First-principles data

[r²SCAN+rVV10] C10H5F4MnO2 [P-1, no. 2]: K/G = 2.71, longitudinal sound velocity = 3.06 km s⁻¹, shear wave velocity = 1.52 km s⁻¹, average sound velocity = 1.71 km s⁻¹, Debye temperature = 231 K, κ_L,min = 0.70 W/m·K
[r2SCAN] Ba3La [P-6m2, no. 187]: volume scaling exponent of the magnetic moment = 0.79, bulk modulus B = 10.2 GPa
[r2SCAN] CaLaZn4 [Immm]: minimum Zn–Zn interatomic distance = 2.56 angstrom, NN Ca–Zn separation = 3.18 angstrom, NN La–Zn separation = 3.22 angstrom
[r2SCAN] Lu3(SeO3)4F [P63]: density-of-states mass of conduction electrons = 7.1 m₀, conduction band effective density of states N_c at room temperature = 4.7e+20 per cm³, E_CB2 − E_CB1 = 0.00 eV, hole effective mass = 7.8 m₀, m_dh* = 8.2 m₀, 300 K effective density of valence-band states N_V = 5.9e+20 per cm³